First-principles data

SevenNet-l3i5 (machine-learned potential) gives ScGaAl₂O₆ (space group R3, No. 146) (remark: without LO-TO splitting) a top optical phonon of 682 cm-1. GFN1-xTB (tight binding) gives WMo3S8 (space group Pmm2) (+2% biaxial strain in the (010) plane, other dimensions held) (remark: doubtful: it relaxed to a cell whose proportions differ from the given one's by over 8%) a hole mass (harmonic mean over directions) of 0.905 m_e, an energy relative to the unstrained cell of 8.631 meV/atom and a mean in-plane stress, positive in tension of 3.788 GPa. PBE predicts that SnCSi₆ (space group R3m, No. 160) (biaxially strained by +1.5% in the (0001) plane) has a strain normal to the (0001) plane of -0.719 %. PBE gives t-HfO₂ an energy of formation of -3.4 eV/atom. As measured, HfO2 (phase not stated) has a formation enthalpy of -1113.7 kJ/mol.